Computed values

Within SevenNet-l3i5 (machine-learned potential), Co$_2$Cu$_3$Al$_2$(11$\bar{2}$0) in R3m (3.9 Å film) is found to have a surface energy σ of 1.58 J m⁻².
Sc$_2$Ag$_2$SnS$_6$(010) in C2/m (5.6 Å film) was studied in PBEsol, where its surface energy σ equals 0.98 J m⁻².
TaPt$_8$(110) in I4/mmm (17.7 Å film) was studied in WC (remark: doubtful: it includes the strain energy of another functional's geometry), where its surface energy σ equals 2.21 J m⁻².
Mn$_3$Co$_2$(001) in C2/c (11.7 Å film) was studied in LDA (remark: doubtful: it includes the strain energy of another functional's geometry), where its surface energy σ equals 4.69 J m⁻².
Mg$_4$NiO$_5$(100) in C2/m (12.8 Å film) was studied in rigid-ion Morse (force field), where its surface energy σ equals 2.86 J m⁻².
Within HSE06, the (11-20) surface of MgZnGa in P-6m2 (10.8 Å film) (remark: doubtful: it includes the strain energy of another functional's geometry) is found to have a surface energy σ of 0.78 J m⁻².
Within HSE06, the (001) surface of MoRh2 in Pnma (4.1 Å film) (remark: doubtful: it includes the strain energy of another functional's geometry) is found to have a surface energy σ of 2.85 J m⁻².
Within r2SCAN, TiCoNiCu(110) in P4mm (6.3 Å film) (remark: doubtful: it includes the strain energy of another functional's geometry) is found to have a surface energy σ of 2.11 J m⁻².
Within PET-OMat-S (machine-learned potential), the (100) surface of In5PAs3Sb in Imm2 (8.7 Å film) is found to have a surface energy σ of 0.43 J m⁻².
The (110) surface of TiRh8 in I4/mmm (17.1 Å film) was studied in r2SCAN, where its surface energy σ equals 2.42 J m⁻².
Within HSE06, the (10-10) surface of Sr2Cu3Al6 in P-62m (20.1 Å film) (remark: doubtful: it includes the strain energy of another functional's geometry) is found to have a surface energy σ of 0.85 J m⁻².
CoGaGe(100) in P4/nmm (5.9 Å film) was studied in SevenNet-l3i5 (machine-learned potential), where its surface energy σ equals 0.79 J m⁻².
WRh$_3$(10$\bar{1}$1) in P6$_3$/mmc (9.6 Å film) was studied in PBEsol, where its surface energy σ equals 3.27 J m⁻².
Ga$_2$AlBAs$_4$(010) in Cm (7.7 Å film) was studied in HSE06, where its surface energy σ equals 0.63 J m⁻².
Within r2SCAN, the (11-20) surface of La2CuSi in R3m (4.2 Å film) is found to have a surface energy σ of 0.98 J m⁻².
Within r²SCAN+D3(BJ), the (100) surface of Pd5Zn2Si in Pbam (13.4 Å film) (remark: doubtful: it includes the strain energy of another functional's geometry) is found to have a surface energy σ of 1.90 J m⁻².